Calculated properties

- cyclo[CH<sub>2</sub>CH<sub>2</sub>CH<sub>2</sub>CH<sub>2</sub>CHCH] surface species on cobalt (0001): rev-vdW-DF2 zero-point energy change on adsorption -0.07 eV, net Bader charge on the adsorbate -0.37 e, work function change on adsorption (one adsorbate per 0.85 nm²) -1.12 eV, highest harmonic wavenumber of the adsorbate 2973 cm-1
- amorphous indium-gallium oxide (3:1 In:Ga), O atom (neighbours In at 2.11 Å (which has 6 O), In at 2.12 Å (5 O), In at 2.25 Å (5 O), In at 2.26 Å (6 O)), defect-free quenched configuration #1, spectral broadening 1 eV, measured ZnO peak used as the energy calibration standard: r2SCAN with a full core hole (remark: not checked against measurements; a learned potential made the glass) peak cross-section of the O K-edge absorption (1st of 4 peaks) 1.20 Mb, peak cross-section of the O K-edge absorption (2nd of 4 peaks) 0.60 Mb, peak cross-section of the O K-edge absorption (3rd of 4 peaks) 0.61 Mb, peak cross-section of the O K-edge absorption (4th of 4 peaks) 0.37 Mb
- clean Si(001)-2×1, with its top three layers of Ge, reaction SiH2Cl2(g) → SiHCl2* + H* (dissociative adsorption) at the two atoms of one dimer (bare Ge and bare Ge), 2.36 nm² cell: r2SCAN+rVV10 (remark: this method missed its lab check on barriers) activation barrier (from the adsorbed state) 0.58 eV, transition-state energy (relative to the separated reactants) 0.15 eV, reverse barrier 1.82 eV, overall barrier (largest rise from any state to a later one) 0.58 eV
- vacancy-compensated Sr-doped Pca2₁ HfO<sub>2</sub>, Sr on 3.12% of cation sites and vacancies on 1.56% of O sites, (001) layer biaxially strained by -3%, one Hf<sub>31</sub>SrO<sub>63</sub> quasirandom cell, no configurational averaging: r2SCAN+rVV10 effective coordination number of Sr 6.1, mean bond length of Sr 2.414 Å, effective coordination number of Hf 6.7, mean bond length of Hf 2.105 Å, effective coordination number of O 3.4, mean bond length of O 2.104 Å
- Σ83 (735)[11-2] symmetric tilt grain boundary in diamond-cubic Ge: PBEsol (remark: not checked against measurements; may depend on the cell's size) work of separation 1.53 J/m²
- perovskite-type SrTiO<sub>3</sub>/BaZrO<sub>3</sub> superlattice with (110) interfaces, alternating slabs 2 and 2 cation planes thick, cell and ions relaxed without stress, sp. gr. P2, pseudocubic axes ordered a ≤ b: PBEsol on r2SCAN+rVV10 geometries (remark: this method missed its lab check; its symmetry isn't settled) optical permittivity along a 5.37, optical permittivity along b 5.38, optical permittivity along c 4.99
- gaseous TaF4(OtBu), name: (tert-butoxo)tetrafluorotantalum: ωB97X-D3(BJ) zero-point energy 3.688 eV
- vitreous Hf<sub>2</sub>Si<sub>2</sub>O<sub>5</sub>N<sub>2</sub>, reaction Si-O + H2O → Si-OH + H-O of one molecule with one Si-O bond, arithmetic mean across 3 typical bonds: r2SCAN on r2SCAN+rVV10 geometries (remark: barely checked against measurements; a learned potential made the glass; probably about 0.2 eV too low, to judge by coupled cluster on molecules; the search is unsure in glasses with a metal; at some sites the attacked bond doesn't fully break; a higher saddle may lie on the way; at some sites a higher saddle may lie on the way) transition-state energy (relative to the free gas and the empty glass) 1.96 eV
- monoclinic hafnium(IV) oxide, complex of Si substituting for Hf and a missing O atom, ground-state configuration in each charge state: r²SCAN (remark: not checked against measurements) relaxation volume (charge +2, Fermi level at the valence band top) -2.1 Å³, relaxation volume (charge +2, Fermi level at the conduction band bottom) -0.3 Å³, slope of the formation energy with tensile biaxial strain in the (001) plane (charge +2, Fermi level at the valence band top) 176 meV/%, slope of the formation energy with tensile strain under uniaxial stress along [100] (charge +2, Fermi level at the valence band top) 76 meV/%
- third transition state in the aqueous cleavage of the Si-H bond of Si(NH2)3-H (a cluster model of hydrogen-rich nitride or polysilazane) by OH⁻, 3 further explicit waters, etchant at 1 mol/L, associative path; at this point: H transfer: ωB97M-V/SMD//B3LYP-D4 intrinsic atomic orbital charge on the central Si 1.77 e, intrinsic atomic orbital charge on the leaving H -0.44 e
- H-covered 4H-SiC(000-1) with bilayer steps, apart from the reacting sites, reaction N2(g) → N2* (addition to dangling bonds; one N atom bonds to each site) at an atom of a step's edge and the lower terrace's nearest (bare Si and bare C), periodic surface cell, 2.62 nm²: r2SCAN+rVV10 length of the new N-Si bond in the product 1.83 Å, length of the new N-C bond in the product 1.55 Å
- breaking of the Si-O bond in a cluster model of SiO<sub>2</sub>, Si(OH)<sub>3</sub>-OSiH<sub>3</sub>, by aqueous H<sub>2</sub>O<sub>2</sub> along a pathway that preserves the latter's O-O bond, with 3 extra explicit water molecules and 1 M etchant, via an associative route other than the lowest route identified: DLPNO-CCSD(T)/CBS//B3LYP-D4 plus ωB97M-V/SMD solvation (remark: this method missed its lab check) Gibbs energy barrier at 25 °C (largest rise from the reactants or any minimum reached first) 104.4 kJ/mol
- the gas-phase abstraction Ir(acac)(CO)2 + NH2 → Ir(CH3C(O)CHC(CH2)O)(CO)2 + NH3, acac: acetylacetonate: ωB97M-V//ωB97X-D3(BJ) Eckart tunneling factor at the highest transition state (100 °C) 8.2, Eckart tunneling factor at the highest transition state (200 °C) 3.6, Eckart tunneling factor at the highest transition state (300 °C) 2.4, Eckart tunneling factor at the highest transition state (400 °C) 1.9
- β-Si<sub>3</sub>N<sub>4</sub>(0001) with 6.0 surface NH<sub>2</sub> and 6.0 surface NH species per square nanometre, reaction N-SiH(NMe2)2* + H → N-Si(NMe2)2* + H2 (hydrogen abstraction by a radical; following N-H* + SiH(NMe2)3 → N-SiH(NMe2)2* + HNMe2; the grafted Si is bonded to one NH of the surface), periodic surface cell, 1.50 nm²: ωB97M-V//r2SCAN+rVV10 (remark: not checked against measurements) reaction energy (from the separated reactants to the separated products) -0.33 eV, reaction energy (from the separated reactants to the separated products, at the best site found) -0.38 eV, reaction energy (from the separated reactants to the adsorbed products, before desorption) -0.38 eV, desorption energy of the gaseous product 0.05 eV
- low-density non-crystalline InGaZnO<sub>4</sub> (mass density 5.24 g/cm³), In atom (neighbours O at 2.05, 2.09, 2.10 and 2.16 Å; H at 1.97 Å; nearest metal Ga at 2.94 Å; 1.97 Å from the defect) at an O vacancy holding one H (charge 0; as H on metal; the missing O was bonded to 1 Ga and 2 Zn; nearest metals Ga at 1.7 Å, Zn at 1.8 Å, Zn at 1.8 Å, In at 3.1 Å and Zn at 3.5 Å): LAK on r2SCAN geometries (remark: a learned potential made the glass; it may ionize in a larger cell; this form is never the stable one in HSE06) net s spin on the atom (in its PAW sphere) 0.014 electrons, net p spin on the atom (in its PAW sphere) 0.020 electrons, net d spin on the atom (in its PAW sphere) 0.006 electrons
- (Ca, Si) co-doped layered hexagonal AlN with 4.17% Ca and 4.17% Si on the cation sites, layers held flat, zero stress, one Al<sub>44</sub>Ca<sub>2</sub>Si<sub>2</sub>N<sub>48</sub> special quasirandom structure (SQS): r2SCAN+rVV10 (remark: not checked against measurements) energy relative to the wurtzite phase 243.0 meV per formula unit
- 2×1-reconstructed (100) face of silicon with one hydrogen atom chemisorbed on every dimer atom, band of the antisymmetric deformation of CH3 bonded to N (8 modes per cell) at the reacting site after the step Si-H* + HfCp(NMe2)3 → Si-Hf(C5H5)(NMe2)2* + HNMe2, supercell cross-section 1.2 nm²: PBEsol (remark: not checked against measurements; the product may have lower forms) infrared intensity (per cell, field normal to the surface) 11 km/mol
- carbon–zirconium neutral-atom pair in isolation, lowest electronic state found, relative to the separated-atom limit: scalar-relativistic ωB97M-V (remark: not checked against measurements) interaction energy (1.5 Å apart) -3.574 eV
- LiPt<sub>7</sub> [Fm-3m]: HSE06 (remark: not checked against measurements; this method has a lower state, which isn't used) Fermi surface area summed over both spins 50.5 Å⁻², mean Fermi velocity 6.46 ×10⁵ m/s, density of states at the Fermi level 0.924 states/(eV atom)
- wurtzite ZnO with Cd on 33.3% of the cation sites, stress-free, one quasi-random Zn32Cd16O48 cell: r²SCAN (remark: not checked against measurements) static permittivity perpendicular to c (at fixed strain) 10.08, static permittivity along c (at fixed strain) 10.98
- zinc-blende GaAs [F-43m], K on Ga's site, charge -2, K relaxed off the site: r²SCAN (remark: rough, as an atom is too loosely held to be harmonic) on-site force constant of K (softest direction) 2.9 eV/Å², on-site force constant of K (intermediate direction) 2.9 eV/Å², on-site force constant of K (stiffest direction) 8.5 eV/Å²
- aqueous conversion of [Zr(C3H4O3)(OH)2(H2O)3] (capped trigonal prismatic, singlet, ligand bound by 1 alcohol O and 1 carboxyl O) to [Zr(C3H4O3)(OH)2(H2O)2] (octahedral, singlet, ligand bound by 1 alcohol O and 1 carboxyl O), balanced by liquid water; ligand, in any protonation state: L-lactate: ωB97M-V/SMD//B3LYP-D4 with 12 explicit outer waters and a learned potential's vibrations (remark: not checked against measurements; unsure by about 10 kJ/mol) standard Gibbs energy change at 25 °C 9.0 kJ/mol
- MoF<sub>6</sub> adsorbed on the clean C54 TiSi<sub>2</sub>(001) surface, coverage 0.64 per nm², reacted: split into MoF4 (on Si and Ti) and 2 × F (on Ti), 2 Mo-F bonds opened: optB88-vdW (remark: not checked against measurements; the thin slab distorts; the surface is metastable, as it has a lower form; other products may be lower) reactive adsorption energy from the gas (negative if exothermic) -6.96 eV
- GaP (gallium monophosphide), complex of a missing Ga atom and a missing P atom, charge -3, spin 1/2, about Cs symmetry, nucleus: Ga with 3 P at 2.39 to 2.41 Å, with the most spin: DD-PBE0 on HSE06 geometries (remark: the isotropic part lacks core polarization) isotropic ⁶⁹Ga hyperfine coupling a 2231 MHz, axial ⁶⁹Ga hyperfine coupling b (A∥ = a + 2b) 67.7 MHz